Computed values

Crystal & Space group & Case & Method & Result \\
\hline
gallium(III) antimonide (GaSb) & F$\bar{4}$3m & [110] compression with full transverse and shear relaxation & r2SCAN & volumetric strain (expansion positive) under 0.8% compressive strain -0.5 %; volumetric strain (expansion positive) under 2% compressive strain -1.1 %; volumetric strain (expansion positive) under 4% compressive strain -2.3 %; volumetric strain (expansion positive) under 6% compressive strain -3.5 %; volumetric strain (expansion positive) under 8% compressive strain -4.7 %; volumetric strain (expansion positive) under 10% compressive strain -5.9 % \\
beryllium telluride (BeTe) & F$\bar{4}$3m & under uniaxial tension along [110], all other stress components relaxed & r2SCAN & relative change in volume ΔV/V$_0$ under 15% tensile strain 7.7 %; relative change in volume ΔV/V$_0$ under 17.5% tensile strain 8.8 %; relative change in volume ΔV/V$_0$ under 20% tensile strain 9.8 %; relative change in volume ΔV/V$_0$ under 22.5% tensile strain 10.8 %; relative change in volume ΔV/V$_0$ under 25% tensile strain 11.8 %; relative change in volume ΔV/V$_0$ under 27.5% tensile strain 12.7 % \\
tantalum(III) nitride (TaN) & P$\bar{6}$2m & ε structure, shear loading along [0001] on (01$\bar{1}$0), remaining stress components relaxed to zero & r2SCAN & relative volume change at 1.4% shear strain 0.0 %; relative volume change at 3.5% shear strain 0.1 %; relative volume change at 7% shear strain 0.4 %; relative volume change at 10.5% shear strain 0.9 %; relative volume change at 14% shear strain 1.6 %; relative volume change at 17.5% shear strain 2.4 % \\
tungsten monocarbide (WC) & P$\bar{6}$m2 & WC prototype, [2$\bar{1}$$\bar{1}$0] compression, all other stresses zero & r2SCAN & volumetric strain (expansion positive) under 0.8% compressive strain -0.5 %; volumetric strain (expansion positive) under 2% compressive strain -1.2 %; volumetric strain (expansion positive) under 4% compressive strain -2.4 %; volumetric strain (expansion positive) under 6% compressive strain -3.7 %; volumetric strain (expansion positive) under 8% compressive strain -4.9 %; volumetric strain (expansion positive) under 10% compressive strain -6.4 % \\